Computed values

Task: estimate the r2SCAN+D3(BJ) result for the (100) surface of Al3P2As (I-4m2) (7.9 Å thick film).
Answer: theoretical band gap 1.59 eV